Calculated properties

Task: estimate the SOGGA result for Li2BeZnSb2 in P-4m2.
Answer: hole mass (harmonic mean over directions) 0.148 m_e, shear modulus (Hill average) 31.64 GPa, Young's modulus (Hill average) 79.03 GPa, elastic constant C11 99.30 GPa and elastic constant C12 23.07 GPa

Task: estimate the PBEsol result for WMoSiGe3 in Amm2, orthorhombic.
Answer: formation energy -0.22 eV per atom

Task: estimate the r²SCAN result for CaO2 in C2/c, monoclinic.
Answer: shortest distance from Ca to another atom 2.397 Å

Task: estimate the PBEsol result for ordered Hf0.5Ti0.5Ag in P4mm, tetragonal (remark: without LO-TO splitting).
Answer: highest zone-center phonon frequency 250 cm⁻¹